Computed values

W2MoS6 (Cm), sheet, 2 layers; r2SCAN+D3(BJ) (remark: doubtful); electron affinity 4.10 eV
BiSb3Se3Te3 (Pm), sheet, 2 layers; PBE+D3(BJ) (remark: doubtful); electron affinity 4.28 eV